Relaxed structures from a DFT study of hexafluorobutadiene adsorbed on fluorinated bixbyite Y2O3(111), with 3.1 bridging F per nm²

They can include metastable forms and reference structures, such as a clean host or a free molecule. Learned potentials proposed many of the starting structures, and made any amorphous part.

A slab (C4F18O66Y48), relaxed in r2SCAN+rVV10 with the first 43 atoms held:
136
Lattice="14.9658 0 0 -7.4829 12.9608 0 0 0 30" pbc="T T F"
F 4.047 0.017 5.001
F 12.923 3.493 5
F 5.474 9.456 5.006
F 0.049 6.609 5.212
F -1.782 9.61 5.212
F 1.732 9.696 5.212
O 3.622 6.319 5.573
O -3.82 6.661 5.574
O 0.197 12.935 5.573
O 10.936 0.109 5.799
O 9.258 3.16 5.781
O 2.113 3.43 5.799
O 5.593 3.358 5.781
O 7.597 6.435 5.781
O 9.4 9.412 5.8
Y -1.974 5.538 6.064
Y 3.67 8.479 6.064
Y -1.698 11.896 6.064
Y 3.773 2.04 6.223
Y 7.346 2.067 6.154
Y 11.31 2.242 6.223
Y 9.499 5.325 6.154
Y 5.602 5.561 6.154
Y 7.366 8.671 6.223
Y 0 8.637 6.348
Y 1.764 5.469 6.401
Y -3.626 8.694 6.401
Y 1.86 11.75 6.401
Y 0.272 2.369 6.498
Y -5.563 11.536 6.499
Y 5.291 12.004 6.497
O 1.866 0.789 6.745
O 13.347 1.215 6.743
O 7.237 10.947 6.746
O 5.519 0.789 7.097
O 11.52 4.381 7.097
O -0.263 4.499 7.071
O 5.409 7.783 7.095
O 3.713 10.479 7.072
O -3.451 10.934 7.072
O -1.658 7.551 7.281
O 1.77 7.746 7.28
O -0.112 10.617 7.281
O 7.58 2.319 8.297
O 5.699 5.235 8.295
O 9.159 5.398 8.291
O 11.041 1.943 8.458
O 3.648 2.414 8.463
O 7.748 8.588 8.457
O 2.034 5.148 8.615
O -4.052 8.62 8.612
O 1.99 12.16 8.621
O 0.262 2.134 8.729
O -5.734 11.663 8.726
O 5.489 12.099 8.722
Y 2.119 0.925 9.082
Y 13.101 1.36 9.092
Y 7.228 10.658 9.098
Y 5.637 1.351 9.189
Y 10.994 4.205 9.184
Y 5.811 7.414 9.187
Y 0.014 4.332 9.318
Y 7.483 4.327 9.343
Y -3.716 10.768 9.308
Y 3.711 10.792 9.32
Y 9.147 1.24 9.444
Y 3.968 4.433 9.449
Y 9.317 7.302 9.442
Y 1.857 7.285 9.524
Y -2.125 7.654 9.478
Y 0.228 10.962 9.517
O -1.721 9.874 9.848
O -0.243 6.478 9.895
O 1.944 9.512 9.903
O 4.046 0.007 10.031
O 12.951 3.476 9.991
O 5.472 9.468 9.996
O 11.27 6.195 10.149
O 7.193 0.109 10.223
O 3.925 6.678 10.165
O 5.79 3.24 10.357
O 9.282 3.4 10.37
O 7.374 6.335 10.368
O 13.205 0.871 11.323
O 7.621 10.984 11.325
O 1.679 1.04 11.352
O 9.586 0.854 11.539
O 3.452 4.238 11.539
O 9.435 7.862 11.524
O 3.736 11.124 11.547
O 0.296 4.151 11.559
O -3.964 10.68 11.568
O -1.92 7.766 11.739
O 1.625 7.411 11.826
O 0.196 10.786 11.789
Y -1.877 9.872 12.12
Y -1.739 3.167 12.197
Y -0.277 6.299 12.182
Y 2.124 9.594 12.185
Y 5.598 9.849 12.201
Y -3.987 12.907 12.168
Y 7.462 12.942 12.27
Y 7.772 0.014 12.419
Y 3.637 6.4 12.406
Y -3.786 6.584 12.387
Y 9.39 3.105 12.521
Y 5.479 3.332 12.5
Y 7.61 6.589 12.519
Y 9.188 9.704 12.55
Y 11.348 0.155 12.56
Y 1.982 3.107 12.57
O 7.39 2.214 12.824
O -2.127 5.189 12.779
O 4.01 8.536 12.784
O 9.36 5.29 12.88
O 5.701 5.493 12.87
O 3.866 1.912 12.991
O 11.373 2.318 13.04
O 7.285 8.694 13.055
F -0.033 2.017 13.39
O -2.003 11.877 13.371
F 5.751 11.895 13.406
F -5.712 11.983 13.406
F 2.069 5.118 13.636
F -3.978 8.63 13.555
F 2.07 12.17 13.618
C -0.582 9.137 14.195
F 0.896 9.301 14.207
F -0.649 7.716 14.349
C -1.819 12.088 14.649
F 6.799 0.016 14.783
F -2.851 12.814 15.177
C -1.012 9.732 15.467
C -1.532 10.961 15.625
F -0.812 9.024 16.591
F -1.739 11.376 16.878

A slab (C4F18O66Y48), relaxed in r2SCAN+rVV10 with the first 43 atoms held:
136
Lattice="14.9658 0 0 -7.4829 12.9608 0 0 0 30" pbc="T T F"
F 4.047 0.017 5.001
F 12.923 3.493 5
F 5.474 9.456 5.006
F 0.049 6.609 5.212
F -1.782 9.61 5.212
F 1.732 9.696 5.212
O 3.622 6.319 5.573
O -3.82 6.661 5.574
O 0.197 12.935 5.573
O 10.936 0.109 5.799
O 9.258 3.16 5.781
O 2.113 3.43 5.799
O 5.593 3.358 5.781
O 7.597 6.435 5.781
O 9.4 9.412 5.8
Y -1.974 5.538 6.064
Y 3.67 8.479 6.064
Y -1.698 11.896 6.064
Y 3.773 2.04 6.223
Y 7.346 2.067 6.154
Y 11.31 2.242 6.223
Y 9.499 5.325 6.154
Y 5.602 5.561 6.154
Y 7.366 8.671 6.223
Y 0 8.637 6.348
Y 1.764 5.469 6.401
Y -3.626 8.694 6.401
Y 1.86 11.75 6.401
Y 0.272 2.369 6.498
Y -5.563 11.536 6.499
Y 5.291 12.004 6.497
O 1.866 0.789 6.745
O 13.347 1.215 6.743
O 7.237 10.947 6.746
O 5.519 0.789 7.097
O 11.52 4.381 7.097
O -0.263 4.499 7.071
O 5.409 7.783 7.095
O 3.713 10.479 7.072
O -3.451 10.934 7.072
O -1.658 7.551 7.281
O 1.77 7.746 7.28
O -0.112 10.617 7.281
O 7.586 2.326 8.294
O 5.716 5.242 8.301
O 9.175 5.44 8.312
O 11.042 1.951 8.457
O 3.656 2.427 8.453
O 7.757 8.586 8.475
O 2.046 5.145 8.607
O -4.044 8.617 8.63
O 2 12.144 8.611
O 0.248 2.139 8.711
O -5.754 11.67 8.726
O 5.503 12.096 8.723
Y 2.122 0.936 9.09
Y 13.098 1.364 9.096
Y 7.246 10.653 9.117
Y 5.643 1.336 9.182
Y 10.993 4.227 9.195
Y 5.832 7.405 9.189
Y 0.012 4.314 9.293
Y 7.493 4.327 9.349
Y -3.734 10.794 9.297
Y 3.72 10.806 9.278
Y 9.15 1.227 9.444
Y 3.981 4.42 9.449
Y 1.878 7.269 9.497
Y 9.329 7.325 9.517
Y -2.107 7.689 9.517
Y 0.229 10.937 9.513
O -0.224 6.474 9.865
O 1.979 9.502 9.875
O -1.746 9.915 9.885
O 4.037 0.016 9.973
O 12.938 3.486 9.991
O 5.468 9.469 9.99
O 7.217 0.055 10.164
O 11.284 6.237 10.219
O 3.937 6.681 10.156
O 5.797 3.223 10.36
O 9.282 3.393 10.357
O 7.395 6.34 10.407
O 13.201 0.869 11.321
O 1.645 1.104 11.305
O 7.597 10.903 11.409
O 9.571 0.852 11.53
O 0.274 4.123 11.511
O 3.44 4.251 11.531
O -4.042 10.681 11.51
O 3.743 11.129 11.519
O 9.373 7.88 11.659
O 1.644 7.43 11.825
O -1.796 7.795 11.795
O 0.234 10.638 11.845
Y -0.217 6.24 12.106
Y 2.161 9.588 12.097
Y -1.951 10.022 12.136
Y 5.527 9.952 12.15
Y -1.748 3.158 12.197
Y -3.839 12.926 12.182
Y -7.464 12.949 12.257
Y 3.67 6.388 12.382
Y 0.122 12.905 12.401
Y 9.374 3.031 12.504
Y 1.963 3.085 12.545
Y 5.47 3.304 12.508
Y -3.714 6.62 12.457
Y 11.31 0.17 12.563
Y 7.705 6.485 12.573
Y -5.623 9.76 12.699
O -2.082 5.203 12.81
O 9.412 5.227 12.829
O 5.728 5.463 12.803
O 4.042 8.541 12.764
O -1.915 12.168 12.788
O 7.37 2.18 12.869
O 3.812 1.976 13.046
O 11.371 2.308 13.056
F -0.05 2.02 13.387
O 7.101 8.776 13.387
F -3.577 8.875 13.428
F 5.722 11.926 13.388
F -5.645 12.098 13.353
F 1.945 5.192 13.551
F 2.017 12.108 13.592
C 7.365 8.447 14.661
F 6.976 7.074 14.851
C 8.833 8.458 14.926
F 9.096 9.961 14.981
F 11.076 6.608 15.128
F 6.557 9.138 15.509
C 9.339 7.873 16.125
C 10.364 7.021 16.174
F 10.815 6.457 17.264
F 8.781 8.156 17.343

A slab (C4F18O66Y48), relaxed in r2SCAN+rVV10 with the first 43 atoms held:
136
Lattice="14.9658 0 0 -7.4829 12.9608 0 0 0 30" pbc="T T F"
F 4.047 0.017 5.001
F 12.923 3.493 5
F 5.474 9.456 5.006
F 0.049 6.609 5.212
F -1.782 9.61 5.212
F 1.732 9.696 5.212
O 3.622 6.319 5.573
O -3.82 6.661 5.574
O 0.197 12.935 5.573
O 10.936 0.109 5.799
O 9.258 3.16 5.781
O 2.113 3.43 5.799
O 5.593 3.358 5.781
O 7.597 6.435 5.781
O 9.4 9.412 5.8
Y -1.974 5.538 6.064
Y 3.67 8.479 6.064
Y -1.698 11.896 6.064
Y 3.773 2.04 6.223
Y 7.346 2.067 6.154
Y 11.31 2.242 6.223
Y 9.499 5.325 6.154
Y 5.602 5.561 6.154
Y 7.366 8.671 6.223
Y 0 8.637 6.348
Y 1.764 5.469 6.401
Y -3.626 8.694 6.401
Y 1.86 11.75 6.401
Y 0.272 2.369 6.498
Y -5.563 11.536 6.499
Y 5.291 12.004 6.497
O 1.866 0.789 6.745
O 13.347 1.215 6.743
O 7.237 10.947 6.746
O 5.519 0.789 7.097
O 11.52 4.381 7.097
O -0.263 4.499 7.071
O 5.409 7.783 7.095
O 3.713 10.479 7.072
O -3.451 10.934 7.072
O -1.658 7.551 7.281
O 1.77 7.746 7.28
O -0.112 10.617 7.281
O 7.581 2.316 8.316
O 5.705 5.229 8.3
O 9.162 5.383 8.296
O 3.639 2.41 8.449
O 7.767 8.588 8.448
O 11.02 1.933 8.467
O 2.031 5.16 8.606
O -4.029 8.615 8.604
O 1.987 12.159 8.629
O 0.253 2.129 8.725
O -5.732 11.673 8.725
O 5.502 12.098 8.709
Y 2.108 0.953 9.082
Y 13.084 1.358 9.088
Y 7.233 10.656 9.094
Y 5.65 1.36 9.197
Y 10.98 4.191 9.183
Y 5.818 7.394 9.192
Y 0.017 4.321 9.3
Y -3.721 10.758 9.263
Y 3.729 10.795 9.29
Y 7.472 4.314 9.383
Y 3.953 4.421 9.444
Y 9.332 7.297 9.428
Y 9.122 1.218 9.51
Y 1.878 7.304 9.535
Y -2.099 7.652 9.485
Y 0.217 10.971 9.539
O -0.224 6.474 9.88
O 1.957 9.548 9.909
O -1.747 9.874 9.89
O 4.029 0.002 9.997
O 12.94 3.476 9.971
O 5.496 9.448 9.982
O 7.166 0.071 10.2
O 11.308 6.201 10.155
O 3.919 6.659 10.2
O 7.428 6.356 10.333
O 5.737 3.249 10.387
O 9.286 3.387 10.394
O 13.191 0.866 11.313
O 7.633 11.009 11.32
O 1.721 1.09 11.424
O 0.262 4.107 11.519
O 3.346 4.138 11.49
O 9.474 7.876 11.519
O -3.995 10.672 11.518
O 3.838 11.134 11.466
O 9.539 0.826 11.631
O 1.628 7.492 11.822
O -1.841 7.788 11.811
O 0.126 10.692 11.882
Y -0.216 6.24 12.137
Y -1.932 9.879 12.116
Y -4.052 12.799 12.054
Y -1.791 3.161 12.184
Y 2.187 9.691 12.156
Y 5.62 9.847 12.184
Y 14.935 0.023 12.28
Y -3.751 6.579 12.383
Y 3.625 6.406 12.461
Y 7.681 6.618 12.481
Y 9.169 9.714 12.55
Y 7.717 0.006 12.582
Y 11.343 0.123 12.569
Y 9.355 3.094 12.555
Y 5.436 3.496 12.58
Y 1.875 3.328 12.745
O 5.757 5.617 12.659
O 7.314 2.349 12.761
O -2.102 5.201 12.787
O 4.013 8.546 12.802
O 9.411 5.303 12.878
O 11.361 2.292 13.044
O 7.311 8.705 13.054
O -2.127 12.102 13.168
O 4.048 1.673 13.382
F -0.131 2.056 13.375
F 2.233 11.72 13.442
F -5.735 11.942 13.383
F 5.77 11.891 13.402
F 1.439 5.405 13.517
F -3.873 8.725 13.494
F 3.71 4.293 13.953
C -2.115 11.749 14.425
C 3.506 1.334 14.518
F 7.61 0.084 14.62
F -1.347 10.632 14.636
F 2.288 2.003 14.738
C 3.744 0.375 15.434
C -2.767 12.274 15.47
F 2.865 0.3 16.454
F -2.565 11.739 16.685

A slab (C4F18O66Y48), relaxed in r2SCAN+rVV10 with the first 43 atoms held:
136
Lattice="14.9658 0 0 -7.4829 12.9608 0 0 0 30" pbc="T T F"
F 4.047 0.017 5.001
F 12.923 3.493 5
F 5.474 9.456 5.006
F 0.049 6.609 5.212
F -1.782 9.61 5.212
F 1.732 9.696 5.212
O 3.622 6.319 5.573
O -3.82 6.661 5.574
O 0.197 12.935 5.573
O 10.936 0.109 5.799
O 9.258 3.16 5.781
O 2.113 3.43 5.799
O 5.593 3.358 5.781
O 7.597 6.435 5.781
O 9.4 9.412 5.8
Y -1.974 5.538 6.064
Y 3.67 8.479 6.064
Y -1.698 11.896 6.064
Y 3.773 2.04 6.223
Y 7.346 2.067 6.154
Y 11.31 2.242 6.223
Y 9.499 5.325 6.154
Y 5.602 5.561 6.154
Y 7.366 8.671 6.223
Y 0 8.637 6.348
Y 1.764 5.469 6.401
Y -3.626 8.694 6.401
Y 1.86 11.75 6.401
Y 0.272 2.369 6.498
Y -5.563 11.536 6.499
Y 5.291 12.004 6.497
O 1.866 0.789 6.745
O 13.347 1.215 6.743
O 7.237 10.947 6.746
O 5.519 0.789 7.097
O 11.52 4.381 7.097
O -0.263 4.499 7.071
O 5.409 7.783 7.095
O 3.713 10.479 7.072
O -3.451 10.934 7.072
O -1.658 7.551 7.281
O 1.77 7.746 7.28
O -0.112 10.617 7.281
O 7.594 2.324 8.306
O 5.716 5.233 8.313
O 9.17 5.386 8.306
O 7.748 8.582 8.445
O 11.046 1.965 8.477
O 3.66 2.428 8.46
O 2.046 5.15 8.604
O -4.027 8.604 8.598
O 1.989 12.14 8.608
O 0.234 2.138 8.712
O -5.755 11.674 8.713
O 5.487 12.113 8.727
Y 2.12 0.94 9.104
Y 13.101 1.372 9.115
Y 7.235 10.659 9.093
Y 5.635 1.335 9.189
Y 11.008 4.228 9.219
Y 5.833 7.403 9.191
Y -0.001 4.326 9.28
Y -3.76 10.784 9.31
Y 3.715 10.788 9.277
Y 9.149 1.209 9.427
Y 7.483 4.327 9.378
Y 9.325 7.319 9.405
Y 3.969 4.417 9.475
Y 1.872 7.255 9.508
Y -2.097 7.672 9.516
Y 0.218 10.919 9.509
O -0.231 6.479 9.903
O 1.958 9.484 9.885
O 5.455 9.468 9.946
O -1.759 9.889 9.9
O 4.04 0.012 9.979
O 12.936 3.5 10.097
O 7.22 0.042 10.164
O 11.278 6.245 10.232
O 3.937 6.685 10.166
O 5.802 3.218 10.39
O 9.291 3.409 10.413
O 7.417 6.343 10.433
O 13.229 0.897 11.349
O 1.673 1.08 11.321
O 7.607 10.964 11.313
O 0.388 4.122 11.396
O 9.455 7.998 11.432
O 9.591 0.821 11.527
O -4.093 10.695 11.504
O 3.711 11.129 11.488
O 3.48 4.254 11.568
O 0.208 10.627 11.847
O 1.613 7.382 11.869
O -1.826 7.747 11.869
Y 2.156 9.596 12.109
Y 5.568 9.9 12.133
Y -1.981 10.052 12.139
Y -0.142 6.188 12.187
Y -7.434 12.928 12.231
Y -3.883 12.924 12.188
Y -1.644 3.078 12.304
Y 3.713 6.403 12.417
Y -3.837 6.996 12.416
Y 0.095 12.861 12.393
Y 9.398 2.823 12.471
Y 5.459 3.32 12.54
Y 11.356 0.098 12.56
Y 7.588 6.719 12.612
Y 9.152 9.729 12.65
Y 1.947 3.169 12.661
O 3.997 8.563 12.783
O -1.937 12.169 12.787
O 7.373 2.128 12.859
O 5.757 5.513 12.908
O -2.655 5.127 13.003
O 7.16 8.744 12.954
O 3.804 1.985 13.069
O 11.429 2.234 13.077
O 9.401 5.14 13.056
F 0.009 1.868 13.41
F 5.739 11.884 13.374
F -5.7 11.977 13.425
F -3.588 9.05 13.473
F 2.024 12.062 13.573
F -0.331 4.4 13.714
F 2.26 5.208 13.674
F 9.362 7.578 13.921
C 9.655 4.911 14.326
C -2.883 5.403 14.312
F -0.96 6.797 14.544
C 10.847 4.934 14.947
F 8.557 4.572 15.045
C -2.111 6.271 15.001
F -2.325 6.684 16.222
F 10.893 4.668 16.264
